First-principles data

| crystal | space group | system | theory | magnetic moment per atom [μB per atom] |
|---|---|---|---|---|
| ZrVTe8 | P422 | [110] axis strained uniaxially by -0.5% | PBEsol | 0.1 |